{"compound": "CsRbK2OI2", "space_group": "I4mm", "system": "neutral O self-interstitial (O_i), 35-atom supercell, elemental reference states", "method": "r2SCAN", "formation enthalpy [eV]": -1.00}
{"compound": "In3GaAl3P7", "space_group": "Imm2", "system": "neutral antisite In on the Al sublattice (InAl) (site 1 of 3), 28-atom supercell, elemental reference states", "method": "vdW-DF3-opt2", "remark": "doubtful: it includes the strain energy of another functional's geometry", "formation enthalpy [eV]": 0.94}
{"compound": "TiIrGe", "space_group": "P-6m2", "system": "neutral C at an interstitial site (C_i), 36-atom supercell, elemental reference states", "method": "PBEsol", "formation enthalpy [eV]": 1.76}
{"compound": "Ti9ZnIn2", "space_group": "P4/mmm", "system": "neutral Ti vacancy (VTi) (site 4 of 4), 24-atom supercell, elemental reference states", "method": "PBEsol", "formation enthalpy [eV]": 2.14}